Calculated properties

compound & symmetry & case & theory & remark & isotropic ¹⁷⁷Hf hyperfine coupling a [MHz] & axial ¹⁷⁷Hf hyperfine coupling b (A∥ = a + 2b) [MHz] \\
\hline
HfO$_{2}$ & Pca2$_{1}$ & Sr$_{Hf}$–Sr$_{Hf}$, charge 0, spin 1, about C1 symmetry, nucleus: Hf with 7 O at 2.02 to 2.27 Å, 4.01 Å from the atom with the most spin & DD-PBE0 on HSE06 geometries & the electron may be partly the host's own; the isotropic part lacks core polarization & 12.5 & 2.99 \\